{"formula": "gaseous Pd(OH)(Me-amd)", "case": "name: (N,N'-dimethylacetamidinato)(hydroxo)palladium", "xc": "B2GP-PLYP-D3(BJ)//ωB97X-D3(BJ)", "remark": "not checked against measurements", "adiabatic IP [eV]": 7.74, "vertical electron affinity EA_v [eV]": 0.60, "adiabatic electron affinity (EA_a) [eV]": 1.28, "first VDE of the corresponding monoanion [eV]": 2.77}
{"formula": "gaseous GaH(hmds)", "case": "name: (bis(trimethylsilyl)amido)hydridogallium", "xc": "ωB97M-V//ωB97X-D3(BJ)", "remark": "not checked against measurements", "adiabatic IP [eV]": 5.83}
{"formula": "gaseous NbCl4(thf)", "case": "name: tetrachloro(tetrahydrofuran)niobium", "xc": "ωB97M-V//ωB97X-D3(BJ)", "remark": "not checked against measurements", "adiabatic IP [eV]": 7.28}